DFT results

compound & symmetry & theory & result \\
\hline
triclinic CuWO4 & P-1 & HSE06 hybrid DFT & calculated smallest direct band-gap energy Eg,dir 3.60 eV \\
orthorhombic Ca₂PdO₃ & Immm, orthorhombic & HSE06 hybrid DFT & calculated smallest direct band-gap energy Eg,dir 2.35 eV; calculated energy gap including spin-orbit interaction 2.00 eV \\
In4AsP3 & P-43m & HSE06+D3 & calculated smallest direct band-gap energy Eg,dir 1.32 eV; calculated energy gap including spin-orbit interaction 1.26 eV; calculated density 5.13 g/cc; formation energy with respect to competing phases 5 meV atom⁻¹ \\
monoclinic calcium strontium orthosilicate & P2₁/c, monoclinic & HSE06 hybrid DFT & calculated smallest direct band-gap energy Eg,dir 6.51 eV \\
delafossite AgAlO2 & R-3m & r2SCAN meta-GGA & calculated smallest direct band-gap energy Eg,dir 3.36 eV \\
rhombohedral sodium hexafluoroscandate & R3̄, rhombohedral & HSE06 hybrid DFT & calculated smallest direct band-gap energy Eg,dir 9.26 eV \\
monoclinic ScSeS & P2₁/c, monoclinic & HSE06 hybrid DFT & calculated smallest direct band-gap energy Eg,dir 1.49 eV; calculated energy gap including spin-orbit interaction 1.23 eV \\
cubic Sr₄PdSe₃ & Pm3̄m, cubic & HSE06 hybrid DFT & calculated smallest direct band-gap energy Eg,dir 2.33 eV \\
monoclinic vanadium(II) phosphate & P2₁/c, monoclinic & HSE06 hybrid DFT & calculated smallest direct band-gap energy Eg,dir 3.89 eV; calculated density 3.76 g/cc; formation energy with respect to competing phases 30 meV atom⁻¹ \\
orthorhombic Ba₂SiSe₄ & Pnma, orthorhombic & HSE06 hybrid DFT & calculated smallest direct band-gap energy Eg,dir 3.03 eV; calculated energy gap including spin-orbit interaction 2.99 eV \\
rhombohedral PbSc₂Te₄ & R3̄m, rhombohedral & HSE06+D3 & calculated smallest direct band-gap energy Eg,dir 1.46 eV; calculated energy gap including spin-orbit interaction 0.42 eV; calculated density 6.53 g/cc; formation energy with respect to competing phases 79 meV atom⁻¹ \\
orthorhombic TlBeAlO₄ & Pnma, orthorhombic & HSE06 hybrid DFT & calculated smallest direct band-gap energy Eg,dir 2.84 eV; calculated energy gap including spin-orbit interaction 2.84 eV \\
cubic K₆Mo₂O₉ & Fm3̄m, cubic & HSE06 hybrid DFT & calculated smallest direct band-gap energy Eg,dir 3.10 eV \\
hexagonal SrY₄Si₃O₁₃ & P6̄, hexagonal & HSE06 hybrid DFT & calculated smallest direct band-gap energy Eg,dir 6.18 eV; calculated energy gap including spin-orbit interaction 6.18 eV \\
monoclinic AgInZrF₈ & Cc, monoclinic & r2SCAN meta-GGA & calculated smallest direct band-gap energy Eg,dir 3.37 eV; calculated energy gap including spin-orbit interaction 3.22 eV \\
Ba5Sr2O5(O2)2 & I4/mmm & HSEsol & calculated smallest direct band-gap energy Eg,dir 3.39 eV; calculated density 5.82 g/cc; formation energy with respect to competing phases 36 meV atom⁻¹ \\